Computed values

Compound, System, Functional, Remark, "Et − Ev (0/-1), In0.5Ga0.5As [eV]"
"As dangling bond backed by one each of As, Ga and In, with an OH group added, near the interface of Al2O3 on As-terminated In0.5Ga0.5As(001)", "1.3 Å into the In0.5Ga0.5As from interface 2, the lower As-terminated (001) face of In0.5Ga0.5As against Al2O3", TASK, one site in one model; a metastable level in HSE06; a lower structure may be missing; the passivant also bonds to other atoms; the passivant doesn't stay bonded at the defect; the defect moves or rebonds away from this site; its depth differs with its charge; the same calculation in HSE06 missed its lab check, 0.20